Computed values

Ca6Mg5Al intermetallic (C2/m, No. 12), V_Ca^{0} center (next to 2 Al, 6 Ca and 6 Mg), 24-atom supercell, referenced to the pure elements
functional: PBEsol
formation energy: 1.21 eV

RuCd6 (Fm-3m)
functional: PBEsol
density of states within about 0.4 eV of the Fermi level: 0.421 states/eV per atom
shear modulus (Hill average): 36.11 GPa
Young's modulus (Hill average): 95.57 GPa
elastic constant C11: 118.6 GPa
elastic constant C12: 75.76 GPa
elastic constant C44: 51.23 GPa

Sr2AgZn4Ga3 intermetallic (C222, No. 21), Hg_Ga center (5-fold site), on 1 of 9 sublattice sites
functional: AM05
density of states within about 0.4 eV of the Fermi level: 0.402 states/eV per atom

NpOSe(100) surface (P4/nmm, No. 129), 5.7-Å-thick slab
functional: SOGGA
magnetic moment: 1.00 μB per atom

Sc4ZrPd5 (P4/mmm), Mg substituting for Sc (site 2 of 2), 5% Mg
functional: PBEsol
density of states within about 0.4 eV of the Fermi level: 0.777 states/eV per atom

sodium lithium tungsten oxide Na3LiWO5 (P-1, No. 2), V_O^{0} center (site 4 of 5), 40-atom supercell
functional: DD-PBE0
calculated gap between filled and empty levels: 3.429 eV

In2Ga3P4As (Imm2), (100) surface, 8.0 Å film
functional: r2SCAN
electron affinity: 4.00 eV

HfSc5Ru8In2 intermetallic (P2/m, No. 10)
functional: HSE06
density of states within about 0.4 eV of the Fermi level: 0.455 states/eV per atom
energy of mixing from Hf3Ru4In and Sc3Ru4In in the R-3m structure: -14.33 meV/atom

Hf3CuZn8 (Cm), neutral Zn vacancy (site 4 of 4), 36-atom cell
functional: r2SCAN+D3(BJ)-ATM
density of states within about 0.4 eV of the Fermi level: 0.562 states/eV per atom

iron tantalum sulfide FeTa2S6 (C2/m, No. 12), V_Ta^{0} center, 27-atom supercell, referenced to the pure elements
functional: rVV10
formation energy: 5.48 eV

copper germanide Cu8Ge (I4/mmm, No. 139), (100) slab, 15.3-Å-thick slab
functional: HSE06
remark: doubtful: it includes the strain energy of another functional's geometry
surface energy: 1.38 J/m²

neodymium thallium selenide NdTlSe2 (R-3m, No. 166)
functional: MS0
remark: not the ground state; doubtful: the cell isn't fully relaxed
volume: 30.9 Å³ per atom

Sc4Sn3 intermetallic (I-43d, No. 220), Sc_i^{0} center, 28-atom supercell
functional: r2SCAN
density of states within about 0.4 eV of the Fermi level: 0.705 states/eV per atom

Pt2NiCu3 (C2/m)
functional: r2SCAN
shortest distance between two atoms: 2.506 Å

MgZn5S3Se3 (Cm)
functional: MACE-MPA-0 (machine-learned potential)
shear modulus (Hill average): 26.45 GPa
Young's modulus (Hill average): 69.30 GPa
Poisson's ratio (Hill average): 0.310

Ta4Mo3 intermetallic (R3m, No. 160)
functional: PBEsol
remark: without LO-TO splitting
highest zone-center phonon: 223 cm⁻¹

calcium gold silicide Ca3Au8Si3 (P-1, No. 2), Si_Au^{0} center (site 4 of 4), 28-atom supercell
functional: r2SCAN
density of states within about 0.4 eV of the Fermi level: 0.332 states/eV per atom

X2-yttrium monosilicate, Sr_Y center (6-fold site), on 1 of 8 sublattice sites
functional: optB88-vdW
net spin moment of the cell: 1 μB
largest spin moment on one atom: 0.462 μB

S3SeTi2 (Pm, No. 6)
functional: mBEEF
density of states within about 0.4 eV of the Fermi level: 0.173 states/eV per atom

MgMoO6Te (P21212, No. 18), 2D slab, 1-layer slab
functional: HSE06
electron affinity: 4.47 eV

Sc8RuCu2 (P-1), neutral Sc interstitial, 33-atom cell
functional: optB86b-vdW
density of states within about 0.4 eV of the Fermi level: 0.942 states/eV per atom

tungsten tin sulfide WSnS4 (C2/m, No. 12), 2D slab, 4 ML
functional: r2SCAN+D3(BJ)
density of states within about 0.2 eV of the Fermi level: 0.248 states/eV per atom

Y6NiSn2 intermetallic (P-62m, No. 189), Pb_Sn center, on 1 of 6 sublattice sites
functional: PBEsol
substitution energy: 0.45 eV

Ta6InSn intermetallic (Pm-3, No. 200)
functional: r2SCAN
formation energy: 0.00 eV per atom